Formula & Symmetry & Case & Method & Quadrupole coupling eQVzz/h of ¹¹⁵In [MHz] & Net spin on the atom (in its Voronoi cell) [electrons] \\
\hline
bixbyite indium oxide & Ia-3, No. 206 & Ga–Ga complex ($\mathrm{Ga_{In}}$–$\mathrm{Ga_{In}}$), charge +1, spin 1/2, on the In site with 6 O at a mean 2.18 Å and the In site with 6 O at a mean 2.19 Å, about C1 symmetry, nucleus: In with 6 O at 2.12 to 2.31 Å, 2.31 Å from the atom with the most spin & DD-PBE0 on HSE06 geometries & 172 & -0.005 \\